First-principles data

[DFT-PBEsol] V₂WSiGe₅ (space group #1): mean atomic volume = 14 A^3/atom
[PET-OMat-S+D3(BJ) (machine-learned potential)] InAlS₃ (space group #36): mean atomic volume = 22 A^3/atom
[MACE-MPA-0 (machine-learned potential)] LaZn₅Ga₂ (space group #71): mean atomic volume = 18 A^3/atom
[SevenNet-l3i5 (machine-learned potential)] Bi₂InS₄Cl (space group #12): mean atomic volume = 26 A^3/atom
[PET-OMAD-S (machine-learned potential)] Ti₂Rh₂AsP (space group #115): mean atomic volume = 16 A^3/atom
[rigid-ion Morse (force field)] Ba₂Sr₃CaO₆ (space group #5): mean atomic volume = 18 A^3/atom
[PET-OMat-S+D3(BJ) (machine-learned potential)] In₃Ga₃STe₅ (space group #8): mean atomic volume = 30 A^3/atom
[DFT-r2SCAN] Ti₂VPtN (space group #65): mean atomic volume = 13 A^3/atom